Computed values

formula; space group; functional; result
Y2ScSi2; Immm; r2SCAN; "plasma frequency ωp 2.08 eV; √⟨v_F²⟩ 2.94 ×10⁵ m/s; product of electrical resistivity ρ and carrier mean free path λ 38.9 ×10⁻¹⁶ Ω m²; smallest intraband plasma frequency 1.22 eV; maximum plasma frequency 2.98 eV; best-axis ρλ 22.4 ×10⁻¹⁶ Ω m²"
monoclinic CsNiS; C2/m, #12; r2SCAN+rVV10; "Cs 5p electron count per atom (filled states) 6.0; cesium 5p band centre (filled states only, Fermi level at zero) -9.88 eV; Ni 3d electron count per atom (filled states) 8.9; nickel 3d band centre (filled states only, Fermi level at zero) -1.55 eV; S 3p electron count per atom (filled states) 5.0; sulfur 3p band centre (filled states only, Fermi level at zero) -4.32 eV"
rhombohedral Na₄Tl₃InO₈; R3̄m, #166; HSE06; calculated band gap in the presence of spin-orbit coupling 2.07 eV
triclinic C₂₈H₁₆Cd₂N₄O₈; P1̄, #2; r2SCAN+rVV10 shifted to the HSE06 gap; "direct-transition absorption onset at α = 1 × 10⁴ cm⁻¹ 3.58 eV; calculated onset–gap separation (E_onset − E_gap) 0.11 eV; direct-transition absorption onset at α = 10 × 10⁴ cm⁻¹ 3.93 eV; α_direct at λ = 589 nm 0.00 per μm; maximum theoretical PV efficiency for a 0.5-micrometer-thick absorber (direct absorption only) 0.6 %"
Ruddlesden–Popper LiLaTiO₄; -; r2SCAN shifted to the HSE06 gap; "n∞ 2.06; ion-clamped dielectric constant 4.25; refractive index n (λ = 589 nm) 2.11; optical birefringence (λ → ∞) 0.027; optical birefringence at 589 nm 0.020; Abbe no. 30"
Tl9BiTe6; I4/m; r2SCAN+rVV10; "mean net atomic charge of Tl from Bader analysis 0.39 e; mean net atomic charge of Bi from Bader analysis 0.78 e; mean net atomic charge of Te from Bader analysis -0.72 e"
BaTbPuO6; P-31c; r2SCAN; "electron effective mass in the ab plane 16 m0; c-axis electron effective mass 27 m0"
Ag2MgSnTe4; I-4; HSE06; "calculated lowest direct bandgap 1.09 eV; calculated band gap in the presence of spin-orbit coupling 0.87 eV; calculated direct gap Eg,dir with spin-orbit coupling included 0.87 eV"
Sc3GaO6; Cmc21; r2SCAN; "stiffness coefficient c44 64.6 GPa; stiffness coefficient c55 62.4 GPa; stiffness coefficient c66 32.5 GPa"
Ca4Fe9O17; P1; r2SCAN+U shifted to the HSE06 gap; "calculated onset–gap separation (E_onset − E_gap) 1.07 eV; direct-transition absorption onset at α = 10 × 10⁴ cm⁻¹ 3.01 eV; α_direct at λ = 589 nm 3.8 per μm; maximum theoretical PV efficiency for a 0.5-micrometer-thick absorber (direct absorption only) 7.3 %"
monoclinic Ag₂CdSiTe₂Se₂; C2, #5; r2SCAN+rVV10 shifted to the HSE06 gap; "refractive index (589 nm, 8° from c) 3.08; refractive index for 589 nm light polarised parallel to the b-axis 3.11; principal refractive index at 589 nm (axis close to the bc-plane normal) 3.26"
triclinic BaSn₂VF₈; P1̄, #2; r2SCAN+U; "electron effective mass at 8° from the normal to the ab plane 0.36 m0; electron m* at 8° relative to [11̄0] 1.6 m0; electron m* at 13° relative to [110] 2.5 m0"